Computed values

polar o-HfO₂ co-doped with cation-site Nb (3.12%) and anion-site N (1.56%), zero stress, one Hf₃₁NbO₆₃N special quasirandom structure (SQS) by DFT-r2SCAN (remark: not checked against measurements) => lattice constant a 5.248 Å, lattice constant b 5.025 Å, lattice constant c 5.059 Å
the aqueous cleavage of the Zr-N bond of Zr(OH)3-NH2 (a cluster model of the oxidised surface of a nitride of Zr) by H3PO4, 3 further explicit waters, etchant at 1 mol/L, a path on which the metal first binds the new group by ωB97M-V/SMD//B3LYP-D4 (remark: this method missed its lab check; includes the metal's uptake of water; the metal may hold too few waters) => electronic energy of the reactant complex relative to the separated reactants -184.8 kJ/mol, electronic energy of the first transition state relative to the separated reactants (Zr-O forms) -163.7 kJ/mol, electronic energy of the first intermediate relative to the separated reactants (with the bond whole and a new group other than water on the metal) -218.9 kJ/mol, electronic energy of the second transition state relative to the separated reactants (Zr-O forms) -191.4 kJ/mol, electronic energy of the second intermediate relative to the separated reactants (with the bond whole and a new group other than water on the metal) -232.1 kJ/mol, electronic energy of the third transition state relative to the separated reactants (Zr-N breaks and H transfer) -185.0 kJ/mol
migration of atomic carbon into the Al-terminated (001) face of θ-phase CuAl₂, 1.4 C nm⁻², initial state: lowest-energy site ≤ 2.15 Å deep, final state: lowest-energy site 2.15–4.3 Å deep by BEEF-vdW on rescaled rev-vdW-DF2 geometries (remark: not checked against measurements) => overall barrier (without zero-point energy) 0.45 eV
amorphous Ta2O5, one H2 molecule, at one cell's lowest site, centred 2.5 Å from the nearest atom of the undisturbed glass, closest contact H to O 2.18 Å by rev-vdW-DF2 on r²SCAN+rVV10 geometries (remark: not checked against measurements; a learned potential made the glass) => solution energy (from the free gas, negative if bound) -0.03 eV
dissociation of adsorbed CH₃CH(CH₃)NC(CH₃)NC(CH₂)CH₃ into adsorbed CH₃CH(CH₃)NC(CH₃)NC(CH₂)CH₂ and H on Cu(111) by RPBE//rev-vdW-DF2 => activation barrier from the adsorbed reactant 1.17 eV
Si–Si bond scission by HF₂⁻ in water for the silicon model cluster Si(OH)₂F–SiH₃, 3 additional explicit water molecules, 1 M etchant, associative mechanism by LC-ωPBE-D3(BJ)/SMD//B3LYP-D4 (remark: this method missed its lab check; in ωB97M-V/SMD it lies below a neighboring minimum, so is no barrier from that side) => Gibbs energy of the third transition state relative to the separated reactants (H transfer, 25 °C) 57.2 kJ/mol
clean (1̄11) face of HfO₂ in the monoclinic phase, F atom (in C5HF6O2; bonded to C, and to Hf of the surface) of reacted hexafluoroacetylacetone (enol) (split into C5HF6O2 (on Hf) and H (on O)), θ = 0.76 nm⁻² by PBEsol ΔSCF on r²SCAN+rVV10 geometries (remark: its lab check passed, but had no case like this; other products may be lower) => core-level F 1s binding energy (from the vacuum level of the adsorbate-free surface, calibrated to one measured line) 693.64 eV
tetragonal Co1 La1 Si3 (I4mm), r2SCAN-relaxed structure by DFT-PBEsol => mean Fermi velocity 4.95 ×10⁵ m/s
gaseous SnMe2(tBu), name: (tert-butyl)dimethyltin by ωB97M-V//ωB97X-D3(BJ) (remark: not checked against measurements) => vertical ionization energy 6.99 eV, adiabatic ionization energy 6.17 eV, vertical electron affinity 1.04 eV, adiabatic electron affinity 1.67 eV, anion vertical detachment energy 2.05 eV
rutile titania (P4₂/mnm), Ti-site Ni (Ni_Ti), atoms exchanged with reservoirs of the pure elements by rev-vdW-DF2 with HSE06 band edges (remark: not checked against measurements) => formation energy with Fermi level in mid gap 7.24 eV, most stable charge with Fermi level in mid gap -2 e
β-Si3N4 (P63/m), Hf on Si's site, net spin 0 μB at charge 0 and 1 μB at charge -1 by HISS (remark: such values missed their lab check) => vertical emission energy if radiative (electron capture at charge 0) 0.40 eV, vertical photoionization energy (electron release from charge -1) 2.45 eV, vertical emission energy if radiative (hole capture at charge -1) 4.18 eV, vertical photoionization energy (hole release from charge 0) 6.23 eV
the aqueous oxidation of the Si-H bond of SiHF2-H by H2O2, 3 further explicit waters, etchant at 1 mol/L, multistep oxidation by LC-ωPBE-D3(BJ)/SMD//B3LYP-D4 (remark: this method missed its lab check) => Gibbs energy of the reactant complex relative to the separated reactants (25 °C) 25.0 kJ/mol, Gibbs energy of the first transition state relative to the separated reactants (Si-O forms and H transfer, 25 °C) 34.2 kJ/mol, Gibbs energy of the intermediate relative to the separated reactants (adduct, 25 °C) 30.3 kJ/mol, Gibbs energy of the second transition state relative to the separated reactants (Si-O forms, H-O forms, Si-H breaks, O-O breaks and H transfer, 25 °C) 99.2 kJ/mol, Gibbs energy of the product complex relative to the separated reactants (25 °C) -438.2 kJ/mol
amorphous InGaO_x (In/Ga = 3/1), O atom (bonded to 3 In and 1 Ga; to 2 In and 1 Ga without the defect; 2.39 Å from the defect) at an O vacancy holding two H (charge 0; as two H on metals; the missing O was bonded to 2 In and 2 Ga; nearest metals Ga at 2.1 Å, In at 2.1 Å, Ga at 2.2 Å, In at 2.5 Å and Ga at 3.3 Å) by LAK on r²SCAN geometries (remark: such values missed their lab check; a learned potential made the glass) => quadrupole coupling C_Q of ¹⁷O 2.01 MHz
gas-phase dissociation SnMe3(OSiMe3) → SnMe2(OSiMe3) + CH3 by r²SCAN-D4//ωB97X-D3(BJ) (remark: not checked against measurements) => bond dissociation energy at 0 K 2.65 eV
loss of one Br atom from adsorbed SiBr₂CH₃ to the surface, forming SiBrCH₃* and Br*, on Si-terminated NbSi₂(101̄2) by harmonic transition-state theory on optB88-vdW//rev-vdW-DF2 (remark: the same calculation in rev-vdW-DF2 missed its lab check on barriers; no saddle, as the path falls straight to the products) => log10 of the forward rate constant in s⁻¹ (200 °C) 11.5, log10 of the forward rate constant in s⁻¹ (300 °C) 11.7, log10 of the forward rate constant in s⁻¹ (400 °C) 11.8, log10 of the backward rate constant in s⁻¹ (300 °C, per site at unit coverages) 8.2
perovskite SrTiO₃ with 3 Sr replaced by Ba in a supercell of 4 formula units, lowest arrangement found, (001) film clamped to the lattice of SrRuO3, space group P4mm, pseudocubic axes a ≤ b by DFT (LDA) (remark: not checked against measurements; for one orientation of the dopants; omits the quantum motion that keeps real SrTiO3 non-polar; includes local shifts around the defects) => mean polar displacement of Ti along a 0.000 Å, mean polar displacement of Ti along b 0.000 Å, mean polar displacement of Ti along c 0.137 Å
gaseous B(OiPr), name: isopropoxoboron by PBE0-D3(BJ)//ωB97X-D3(BJ) (remark: not checked against measurements) => vertical ionization energy 8.74 eV, adiabatic ionization energy 8.40 eV
wurtzite GaN (P63mc), Ge on Ga's site next to a vacancy of Ga, charge +1, spin 3/2, about C1 symmetry, nucleus: Ga with 4 N at 1.92 to 1.97 Å, 5.18 Å from the atom with the most spin by DD-PBE0 on HSE06 geometries (remark: the ground state is unsure; the isotropic part lacks core polarization) => isotropic ⁶⁹Ga hyperfine coupling a -35.7 MHz, axial ⁶⁹Ga hyperfine coupling b (A∥ = a + 2b) -0.42 MHz
α-quartz silicon dioxide, F-C pair (Fᵢ–C_O), charge 0, spin 1/2, about C1 symmetry, nucleus: Si with 3 O at 1.61 Å and 1 C at 1.82 Å, 1.82 Å from the atom with the most spin, mean of 2 alike by PBEsol on HSE06 geometries => net spin on the atom (in its Voronoi cell) 0.023 electrons
one Sb atom on a free-standing octahedral (1T) HfSe₂ monolayer missing one Se atom from its upper face, at the site where it settles coming from above, 47 atoms per repeat unit of the sheet by r²SCAN+rVV10 (remark: the spin state depends on the k-mesh) => highest filled level relative to the vacuum (on the atom's side) -5.51 eV, lowest empty level relative to the vacuum (on the atom's side) -5.25 eV
free-standing (010) slab of nonpolar orthorhombic (Pbcn) Hf₀.₅Zr₀.₅O₂ with 8 cation layers, indices in the a, b, c = 4.9, 5.7, 5.2 Å setting, Hf/Zr alternating plane by plane, adsorbate-free by HSE06 on r²SCAN+rVV10 geometries (remark: not checked against measurements; the k-mesh can miss a band edge) => ionisation energy (face with the higher vacuum level) 7.97 eV, ionisation energy (face with the lower vacuum level) 7.51 eV, electron affinity (face with the higher vacuum level) 3.13 eV, electron affinity (face with the lower vacuum level) 2.66 eV, calculated band gap (counting any surface states) 4.84 eV
bare W(110) vs. amorphous Si₃N₄ (4.3 nm⁻² NH₂, 4.3 nm⁻² NH), initial uptake of HfCl4 after the inhibitor trimethoxy(propyl)silane (100 Pa; a layer with a one-molecule gap in each cell wherever it stays), p_precursor = 10 Pa by transition-state theory on optB88-vdW//r²SCAN+rVV10 (no better than guessing on published processes) (remark: r2SCAN+rVV10 missed its lab check on sticking probabilities; first steps on ideal surfaces, not a film's selectivity; one patch of a glass that a learned potential made; the slab has a lower form; this approach missed its lab check on selectivity) => log10 of the uptake rate on W(110) over that on Si3N4 (150 °C) 0.0
the gas-phase reaction Se(vinyl)2 → SeH(vinyl) + C2H2 by transition-state theory on CCSD(T)//ωB97M-V (remark: not checked against measurements) => log10 of the high-pressure rate constant in s⁻¹ (200 °C) -21.3, log10 of the high-pressure rate constant in s⁻¹ (300 °C) -15.1, log10 of the high-pressure rate constant in s⁻¹ (400 °C) -10.8
vacant O site near the boundary between non-crystalline HfO₂ and non-crystalline In₂O₃, a-HfO₂ side, 4.2 Å from interface 2, site with 3 Hf nearest neighbors by DFT-HSE06 (remark: one site in one model; shallow levels aren't counted; a lower structure may be missing) => stable charge across the gap of amorphous In2O3 2 e